formula, space group, system, theory, remark, minimum optical phonon frequency ω_min at the Γ point (imaginary modes negative) [cm⁻¹]
FeTeSe, Pmn21, +0.75% uniaxial strain along [010], PBEsol, -, 122.3
CdHg₈MgSe₁₀, "P3m1, No. 156", -, MACE-MPA-0 (machine-learned potential), -, 11.17
rock salt rubidium fluoride, -, ε_biax = -1% in the (110) plane, RPBE+D3, -, 136.4
Ge2BiGa3Se8, C222, -, PET-OMAD-S (machine-learned potential), -, -113.1
Mg₂SeTe₃Zn₂, "Pmm2, No. 25", +3.6% [001]/[010] shear strain, PBE, -, 47.74
hexagonal zinc telluride, "P6₃mc, No. 186", ε_biax = +1.5% in the (0001) plane, PBEsol, -, 42.00
MgTe₂Zn, "P4̄m2, No. 115", -, LDA, doubtful, 65.40
CoNi₂Pt, "R3̄m, No. 166", -, PET-OMat-S (machine-learned potential), -, 73.89
diboron trisulfide (B₂S₃), "R3̄c, No. 167", -, vdW-DF, -, 35.22
In2Ga3NAs4, R3m, -, PET-OMAD-S (machine-learned potential), -, 29.18
MoW, "Cmmm, No. 65", ε_biax = +1% in the (010) plane, PBE, -, 129.4
Al₅N₃P₂, "R3̄m, No. 166", -, PET-OMat-S (machine-learned potential), -, 121.0
GaSBr, Pmmn, -, SevenNet-0+D3(BJ) (machine-learned potential), -, -54.03
CSi₄Sn, "P3m1, No. 156", -, MACE-MPA-0 (machine-learned potential), doubtful: it relaxed to a cell whose proportions differ from the given one's by over 8%, 50.70
Ga₂N₃Sc, "P3m1, No. 156", -, PBE, -, 99.96
AlCuO₆Ti₂, "R3, No. 146", -, rigid-ion Morse (force field), -, 102.5